Calculated properties

Q: What does r²SCAN give for Al7BaGaSr (Cm, no. 8) (remark: doubtful: it includes the strain energy of another functional's geometry)?
A: The energy of mixing from BaSrGa8 and BaSrAl8 in the C2/m structure is -15.95 meV/atom.